Calculated properties

| Crystal | Symmetry | Theory | Surface formation energy [J/m2] |
|---|---|---|---|
| (110)-oriented Al2BeSiO6 surface | Cmcm | r2SCAN meta-GGA | 1.26 |
| (0001)-oriented CdMgSr3Sb2Te2 surface | P3m1 | r2SCAN+rVV10 | 0.61 |